First-principles data

formula  space group  system  theory  remark  electron effective mass m* [m_e]  experiment
Ba₂ZrSi₂O₈  P4bm, tetragonal  -  DFT-PBE  -  0.50  -
BaSrF₂Br₂  R3̄m, rhombohedral  using the BaSrF₂Cl₂ cell parameters  vdW-DF-C09  -  0.76  -
H2Cd2SiO5  Imm2  -  DFT-r2SCAN  -  0.42  -
SbB₂N₃  Cm, monoclinic  -  DFT-PBE  -  0.65  -
SnGe₃Si₂N₈  Pm, monoclinic  uniaxially strained by -1.5% along [100]  TPSS  -  0.31  -
ordered Mg₀.₅Zn₀.₅Se  Cm, monoclinic  uniaxially strained by +2.4% along [001]  DFT-PBEsol  -  0.14  -
MoSeTe  P6₃mc, hexagonal  -  r²SCAN+rVV10  -  0.55  -
NaInO₂  R3̄m, rhombohedral  -  DFT-PBEsol  -  0.27  -
HgCd3S3Se  P3m1  -  optB88-vdW  doubtful: the gap is so narrow that the bands may be inverted  0.04  -
Ge2PBr  -  sheet  DFT-r2SCAN  doubtful: the k-points may have missed a band edge, or a crossing of bands  0.22  -
InGa₂AlAs₄  Pm, monoclinic  uniaxially strained by +2.4% along [010]  DFT-PBEsol  -  0.03  -
ordered Cd₀.₂Zn₀.₈O  I4̄m2, tetragonal  -  DFT-PBEsol  doubtful: the gap is so narrow that the bands may be inverted  0.06  -
calcite CaCO₃  -  -  DFT-r2SCAN  -  1.81  -
HfZrSn₂O₈  I4̄, tetragonal  -  DFT (LDA)  -  0.43  -
In₂AlGaO₆  R3, rhombohedral  -  DFT-PBEsol  -  0.22  -
CdHgZn₂Te₄  P3m1, trigonal  -  DFT-PBE  -  0.04  -
2H-SiC  P63mc  -  DFT-PBE  -  0.36  SiC (phase not stated): electron mass = 0.6 m_e
YNbO₄  P4̄m2, tetragonal  -  SCAN  doubtful  0.69  -
Ti2GeSiO8  C2/m  -  DFT-r2SCAN  -  0.74  -
Zn₆S₅Te  Cm, monoclinic  +2% [100] uniaxial strain, lateral dimensions fixed  DFT-PBE  -  0.14  -
ordered MoS₀.₂₅Se₁.₇₅  P3m1, trigonal  -  rev-vdW-DF2  doubtful  0.64  -
NiO  R3̄m, rhombohedral  -  DFT-PBEsol  doubtful: the k-points may have missed a band edge, or a crossing of bands  0.91  -
Pb₂ZrGeN₄  Cm, monoclinic  at a pressure of 5 GPa  DFT-PBEsol  -  0.49  -
Ge₅Si₉  C2, monoclinic  +1.6% biaxial strain parallel to (001), zero out-of-plane strain  DFT-r2SCAN  -  0.28  -